{"compound": "hexagonal AuAgIn", "space_group": "#194", "method": "DFT (PBEsol)", "density ρ [g/cm³]": 12.63, "⟨d_NN⟩ [Å]": 2.769, "lattice constant a [Å]": 4.738, "c-axis length [Å]": 5.675, "mean distance between the silver site and the 11 closest atoms [Å]": 2.943}
{"compound": "cubic BaTaO3", "space_group": "#221", "method": "DFT (PBE)", "density ρ [g/cm³]": 8.710, "⟨d_NN⟩ [Å]": 2.230, "lattice constant a [Å]": 4.118, "mean distance between the tantalum site and the 6 closest atoms [Å]": 2.059}
{"compound": "tetragonal HfNbTi2O8", "space_group": "#89", "system": "ε_biax = -0.8% in the (100) plane", "method": "DFT (PBEsol)", "remark": "doubtful: the cells may differ in a second way, such as a distortion that only some of them made, so their differences needn't come from the stated change", "density ρ [g/cm³]": 6.838, "⟨d_NN⟩ [Å]": 1.915, "shortest Nb nearest-neighbour distance [Å]": 2.070, "largest Nb–ligand distance in the first coordination shell [Å]": 2.204, "strain perpendicular to the (100) plane [%]": 0.946}
{"compound": "trigonal ordered Sn0.75Si0.25Te2", "space_group": "#164", "method": "PBE+D3(BJ)", "density ρ [g/cm³]": 6.716, "⟨d_NN⟩ [Å]": 2.965, "lattice constant a [Å]": 4.191, "c-axis length [Å]": 22.84, "mean distance between the tellurium site and the 3 closest atoms [Å]": 2.969}
{"compound": "hexagonal TeP2", "space_group": "#194", "method": "DFT (PBE)", "density ρ [g/cm³]": 3.986, "⟨d_NN⟩ [Å]": 2.342, "lattice constant a [Å]": 4.189, "c-axis length [Å]": 10.39, "mean distance between the tellurium site and the 6 closest atoms [Å]": 2.879}
{"compound": "monoclinic ZnPbO3", "space_group": "#12", "method": "PBE+D3(BJ)", "density ρ [g/cm³]": 7.635, "⟨d_NN⟩ [Å]": 2.042, "lattice constant a [Å]": 15.59, "cell length b [Å]": 3.395, "c-axis length [Å]": 5.477, "angle between the a and c axes of the conventional cell [°]": 105.8}
{"compound": "monoclinic Cd3Se4", "space_group": "#12", "method": "DFT (PBEsol)", "density ρ [g/cm³]": 6.296, "⟨d_NN⟩ [Å]": 2.594, "lattice constant a [Å]": 14.38, "cell length b [Å]": 3.976, "c-axis length [Å]": 6.738, "angle between the a and c axes of the conventional cell [°]": 116.6}
{"compound": "orthorhombic Hf3NbO8", "space_group": "#38", "method": "DFT (PBE)", "density ρ [g/cm³]": 9.294, "⟨d_NN⟩ [Å]": 2.054, "lattice constant a [Å]": 3.596, "cell length b [Å]": 7.191, "c-axis length [Å]": 10.45, "mean distance between the niobium site and the 4 closest atoms [Å]": 2.037}
{"compound": "tetragonal ordered Ba0.5Sr0.5H2", "space_group": "#123", "method": "DFT (PBEsol)", "density ρ [g/cm³]": 3.451, "⟨d_NN⟩ [Å]": 2.581, "lattice constant a [Å]": 4.254, "c-axis length [Å]": 6.088, "mean distance between the hydrogen site and the 10 closest atoms [Å]": 2.859}
{"compound": "rhombohedral Pb2ZrSnO6", "space_group": "#160", "method": "DFT (LDA)", "density ρ [g/cm³]": 8.655, "⟨d_NN⟩ [Å]": 2.104, "lattice constant a [Å]": 5.775, "c-axis length [Å]": 14.35, "shortest distance between lead and a neighbouring atom [Å]": 2.428}
{"compound": "pyrochlore La2Ti2O7", "space_group": "Fd-3m", "method": "DFT (PBEsol)", "density ρ [g/cm³]": 5.788, "⟨d_NN⟩ [Å]": 2.055, "lattice constant a [Å]": 10.37, "mean distance between the lanthanum site and the 8 closest atoms [Å]": 2.506, "observed": "La2Ti2O7 (P21): density = 5.6 g/cm³"}
{"compound": "trigonal ordered In0.5Ga0.5Sb", "space_group": "#156", "method": "DFT (PBE)", "density ρ [g/cm³]": 5.343, "⟨d_NN⟩ [Å]": 2.745, "lattice constant a [Å]": 4.532, "c-axis length [Å]": 7.480, "mean distance between the antimony site and the 4 closest atoms [Å]": 2.787}
{"compound": "CsNaPb2Cl6", "space_group": "P4/mmm", "method": "DFT (PBEsol)", "density ρ [g/cm³]": 3.717, "⟨d_NN⟩ [Å]": 3.012, "lattice constant a [Å]": 5.586, "c-axis length [Å]": 11.21, "mean distance between the chlorine site and the 2 closest atoms [Å]": 2.798}
{"compound": "orthorhombic MnRuPtPd", "space_group": "#47", "method": "DFT (PBE)", "remark": "not the ground state", "density ρ [g/cm³]": 13.17, "⟨d_NN⟩ [Å]": 2.719, "lattice constant a [Å]": 3.838, "cell length b [Å]": 3.851, "c-axis length [Å]": 3.903, "mean distance between the ruthenium site and the 12 closest atoms [Å]": 2.732}
{"compound": "tetragonal NdOI", "space_group": "#129", "method": "DFT (PBEsol)", "density ρ [g/cm³]": 6.532, "⟨d_NN⟩ [Å]": 2.658, "lattice constant a [Å]": 4.004, "c-axis length [Å]": 9.107, "mean distance between the iodine site and the 18 closest atoms [Å]": 3.885, "observed": "a = 4.056, c = 9.183 Å (PbFCl type)"}
{"compound": "tetragonal TaZr2W4Al", "space_group": "#123", "method": "DFT (r2SCAN)", "density ρ [g/cm³]": 13.39, "⟨d_NN⟩ [Å]": 2.810, "lattice constant a [Å]": 4.646, "c-axis length [Å]": 6.466, "mean distance between the zirconium site and the 8 closest atoms [Å]": 2.831}
{"compound": "trigonal ordered In0.75Al0.25As", "space_group": "#156", "method": "DFT (PBEsol)", "density ρ [g/cm³]": 5.195, "⟨d_NN⟩ [Å]": 2.565, "lattice constant a [Å]": 4.222, "c-axis length [Å]": 13.90, "average first-shell bond length around the As site [Å]": 2.589}
{"compound": "hexagonal PbZnSe2", "space_group": "#187", "method": "rev-vdW-DF2", "remark": "doubtful", "density ρ [g/cm³]": 5.788, "c-axis length [Å]": 17.48}
{"compound": "rhombohedral CaPbF4", "space_group": "#166", "method": "DFT (PBE)", "density ρ [g/cm³]": 5.608, "⟨d_NN⟩ [Å]": 2.426, "lattice constant a [Å]": 4.079, "c-axis length [Å]": 19.93, "mean distance between the calcium site and the 8 closest atoms [Å]": 2.439}
{"compound": "hexagonal ordered Mg0.5Hg0.5Se", "space_group": "#186", "method": "DFT (PBE)", "density ρ [g/cm³]": 5.521, "⟨d_NN⟩ [Å]": 2.632, "lattice constant a [Å]": 4.355, "c-axis length [Å]": 14.02, "mean distance between the mercury site and the 4 closest atoms [Å]": 2.698}
{"compound": "3C-SiC", "space_group": "F-43m", "system": "-2% biaxial strain in the (001) plane", "method": "DFT (PBE)", "density ρ [g/cm³]": 3.258, "⟨d_NN⟩ [Å]": 1.880, "shortest C nearest-neighbour distance [Å]": 1.880, "largest C–ligand distance in the first coordination shell [Å]": 1.880, "strain perpendicular to the (001) plane [%]": 1.300, "observed": "unstrained SiC (cubic, F-43m): density = 3.2 g/cm³ (298 K)"}
{"compound": "orthorhombic Pb3HfNb2O9", "space_group": "#65", "method": "DFT (r2SCAN)", "density ρ [g/cm³]": 9.216, "⟨d_NN⟩ [Å]": 2.194, "lattice constant a [Å]": 5.786, "cell length b [Å]": 17.26, "c-axis length [Å]": 4.077, "mean distance between the niobium site and the 6 closest atoms [Å]": 2.030}
{"compound": "SnSiO4", "space_group": "C2221", "method": "DFT (PBE)", "density ρ [g/cm³]": 3.352, "⟨d_NN⟩ [Å]": 1.700, "lattice constant a [Å]": 7.425, "cell length b [Å]": 7.432, "c-axis length [Å]": 7.570, "mean distance between the tin site and the 4 closest atoms [Å]": 1.952}
{"compound": "rhombohedral BaFe2ZrO6", "space_group": "#146", "method": "DFT (PBEsol)", "density ρ [g/cm³]": 5.990, "⟨d_NN⟩ [Å]": 2.027, "lattice constant a [Å]": 5.431, "c-axis length [Å]": 14.20, "mean distance between the zirconium site and the 6 closest atoms [Å]": 2.122}